Within DFT-PBEsol, the band of the antisymmetric N-H stretch of NH2 bonded to Hf (one mode per cell) at the reacting site after the step O-HfI3* + NH3 → O-HfI2(NH2)* + HI (earlier: HfI4 binds at O-H and loses I as HI) on alpha-cristobalite SiO$_2$ (101) surface carrying 4.9 × 10¹⁴ single silanols/cm² (1.6 nm² cell) (remark: not checked against measurements; another conformer than in r2SCAN+rVV10; the product may have lower forms) is found to have an absolute IR intensity A per cell (E-field perpendicular to the surface) of 8.4 km/mol.